Simulation summary

* Al3GaP4 in P-43m: PET-OMAD-S (machine-learned potential) polycrystalline longitudinal sound velocity 7.061 km/s, shear sound speed (polycrystalline) 3.935 km/s, Debye temperature derived from elastic moduli 477.5 K
* half-Heusler LiAlSi: PET-OMAD-S (machine-learned potential) polycrystalline longitudinal sound velocity 8.194 km/s, shear sound speed (polycrystalline) 5.037 km/s, Debye temperature derived from elastic moduli 642.4 K